DFT results

Crystal & Space group & System & Method & Calculated band gap [eV] & experiment \\
\hline
w-BN & P6$_{3}$mc, no. 186 & -2.25% biaxial strain in the (0001) plane, other dimensions held & B3PW91 & 6.83 & unstrained BN (h-BN, P63/mmc): band gap 6.1 eV \\
Mn$_{2}$AgAl & P4/mmm, no. 123 & no spin & PBE & 0.00 & - \\
TiO$_{2}$(B) & C2/m, no. 12 & -1% uniaxial strain along [010] & r2SCAN & 3.24 & TiO2 (TiO2 (B), C2/m): band gap 3.0 eV (n-type) \\
Ni$_{2}$SSe & P$\bar{4}$m2, no. 115 & - & PBEsol & 0.00 & - \\
B2 LaMg & Pm-3m & - & rSCAN & 0.00 & band gap 0 eV (a metal, no gap) \\
MgCdTe2 & P4/mmm & -1% uniaxial strain along [001] & revPBE & 0.00 & - \\
In$_{3}$P$_{2}$Sb & I$\bar{4}$m2, no. 119 & at 1.5 GPa & PBE0 & 1.32 & - \\
K$_{2}$MoAgBr$_{6}$ & Fm$\bar{3}$m, no. 225 & - & PBEsol & 0.39 & - \\
YSc$_{2}$GaN$_{4}$ & P1, no. 1 & - & PBEsol & 0.65 & - \\
TaSbO$_{5}$ & C2/m, no. 12 & - & PBE & 1.72 & - \\
Ge$_{2}$SeTe & R$\bar{3}$m, no. 166 & - & GW (G₀W₀@PBE) & 0.19 & - \\
HfZrO$_{4}$ & R$\bar{3}$m, no. 166 & - & PBEsol & 3.46 & - \\
IrCu & P$\bar{6}$m2, no. 187 & -1.5% uniaxial strain along [1-100] & PBE & 0.00 & - \\
In$_{2}$BAlN$_{4}$ & I$\bar{4}$, no. 82 & -2% biaxial strain in the (001) plane & r2SCAN & 1.95 & - \\
AlB$_{2}$N$_{3}$ & Cm, no. 8 & at 12 GPa & LDA & 2.75 & - \\
Mg$_{3}$TeO$_{6}$ & R$\bar{3}$, no. 148 & - & PBEsol & 3.06 & - \\
In$_{7}$P$_{5}$As$_{2}$ & Imm2, no. 44 & Imm2 order with 29% unlike pairs & PBE & 0.23 & - \\
wurtzite GaAs & P63mc & +3.6% uniaxial strain along [0001] & MS2 & 0.46 & unstrained GaAs (F-43m): band gap 1.35 eV (direct) \\
HfPtS$_{2}$Se$_{2}$ & Pm, no. 6 & -3% uniaxial strain along [010] & HSE06@PBE & 0.83 & - \\
GaAl2Sb3 & P3m1 & +1.6% biaxial strain in the (10-10) plane & HSE03 & 0.93 & - \\
Rb$_{2}$PdCl$_{4}$ & P4/mmm, no. 123 & - & HSE06 & 3.11 & - \\
Li$_{2}$ThN$_{2}$ & P$\bar{3}$, no. 147 & at 9 GPa & r2SCAN & 2.55 & - \\
Ga$_{3}$Al$_{2}$As$_{4}$Sb & R3m, no. 160 & +2.4% biaxial strain in the (0001) plane, other dimensions held & LDA & 0.00 & - \\
Pb$_{2}$InNbO$_{6}$ & P4/mmm, no. 123 & - & PBEsol & 1.00 & - \\